First-principles data

Within ωB97X-D3(BJ), the gas-phase insertion WBr5 + SiCl2 → W(SiBrCl2)Br4 (remark: the bond is only partly broken in the product) is found to have an internuclear distance R(W-Br) of the ruptured bond in the reaction product of 2.83 Å, a MBO of the broken W–Br bond in the product of 0.38, a new W–Si bond length in the product of 2.50 Å, a Mayer bond order (MBO) of the newly formed W–Si bond in the product of 0.86, a new Si–Br bond length in the product of 2.25 Å and a Mayer bond order (MBO) of the newly formed Si–Br bond in the product of 0.99.
Within ωB97X-D3(BJ), the gas-phase protolysis WH2Cp2 + HBr → WH2CpBr + CpH is found to have a r(W–Br) for the bond formed in the first product of 2.39 Å, a W–Br Mayer bond order in the first product (new bond) of 1.11, a Hirshfeld charge of W in the first product of 0.25 e, a distance between the newly bonded H and C atoms in the second product of 1.11 Å and a Mayer bond order of the second product's new hydrogen–carbon bond of 0.92.
Within ωB97X-D3(BJ), the encounter complex in the gas-phase protolytic reaction of WBr5 with H2O2 yielding W(OOH)Br4 and HBr (multiplicity = 2) is found to have a r_W–Br (bond cleaved in the reaction) of 2.48 Å, a Mayer bond order (MBO) of the W–Br bond cleaved during the reaction of 1.00, a r_H–O (bond cleaved in the reaction) of 0.98 Å, a Mayer bond order (MBO) of the H–O bond cleaved during the reaction of 0.93, a distance between the W and O atoms that become bonded in the reaction of 2.33 Å and a MBO(W–O) for the bond formed during the reaction of 0.37.